Q: What does r2SCAN+U give for Zn2MnWO6 [R3]?
A: The theoretical Eg^dir is 2.22 eV.

Task: estimate the HSE06 result for LuAuTe2 [C2/m].
Answer: theoretical Eg^dir 1.95 eV